1. Sc₆Zn₄CdSi (Cmmm, no. 65): r2SCAN average distance from Cd to its 8 nearest neighbors 2.953 angstrom